{"formula": "OH⁻ attack on a Sn(OH)₃-OSn(OH)₃ cluster representing SnO₂ with Sn–O bond rupture in aqueous medium", "case": "1 further explicit water, etchant at 1 mol/L, hydrolysis", "xc": "ωB97M-V/SMD//B3LYP-D4", "remark": "this method missed its lab check; the metal has fewer neighbors than in many solids, so may react far more easily than its film; the metal may hold too few waters; with so few waters the separated reactants lie too high, so the etchant seems too reactive; ωB97M-V's barriers on metals are below measured ones; forms with a further bridge, which can be much lower, were left out", "Gibbs energy of activation at 25 °C taken as the largest increase from the reactants or any preceding minimum [kJ mol⁻¹]": 47.0, "log10 of the reaction rate per bond in 1/s from the Eyring equation at 25 °C with 1 M etchant": 4.6}
{"formula": "displacement of one H₂O from [Ni(H₂O)₆]²⁺(aq) by S₂O₃²⁻(aq) to form [Ni(S₂O₃)(H₂O)₅](aq)", "case": "ligand, in any protonation state: thiosulfate", "xc": "PBE0-D3(BJ)/SMD//B3LYP-D4 with no outer waters", "remark": "the same calculation in ωB97M-V/SMD missed its lab check; the method's mean absolute error on like measurements is 8.8 log units", "base-10 logarithm of the binding constant K at 25 °C": 13.6}